Computed values

silicon(IV) oxide in P6₂22, +1.5% strain along the [11̄00] axis, no transverse cell relaxation
functional: r2SCAN meta-GGA
energy relative to the unstrained cell: 1.799 meV/atom
uniaxial stress, positive in tension: 3.184 GPa

Ge₅Si₃ in P3m1, +1.6% axial strain in the [11̄00] direction
functional: Tersoff (force field)
energy relative to the unstrained cell: 2.469 meV/atom
uniaxial stress, positive in tension: 2.289 GPa

anti-La2O3-type Mg₃Sb₂, (0001)-plane biaxial strain: -1.5%
functional: r2SCAN meta-GGA
energy relative to the unstrained cell: 4.285 meV/atom
mean in-plane stress, positive in tension: -1.784 GPa

niobium(IV) sulfide, freestanding sheet, +3% in-plane uniaxial strain perpendicular to the shortest lattice vector
functional: PET-OMAD-S (machine-learned potential)
energy relative to the unstrained cell: 6.330 meV/atom
uniaxial stress, positive in tension: 2.017 N/m

Sn₂Ge₅Si in I4̄2m, (001)-plane biaxial strain: +2%
functional: GFN1-xTB (tight binding)
energy relative to the unstrained cell: 5.339 meV/atom
mean in-plane stress, positive in tension: 1.659 GPa

Zn₅MgO₆ in Cm, ε_biax = -3.6% in the (001) plane, all other strains zero
functional: SevenNet-0 (machine-learned potential)
energy relative to the unstrained cell: 32.00 meV/atom
mean in-plane stress, positive in tension: -12.33 GPa

ringwoodite (dimagnesium silicate), -2.4% axial strain in the [110] direction
functional: rigid-ion Morse (force field)
energy relative to the unstrained cell: 4.729 meV/atom
uniaxial stress, positive in tension: -6.640 GPa

NbTaN₂ in P6̄, (0001)-plane biaxial strain: +3%
functional: PET-MAD-S 1.6 (machine-learned potential)
energy relative to the unstrained cell: 39.03 meV/atom
mean in-plane stress, positive in tension: 17.55 GPa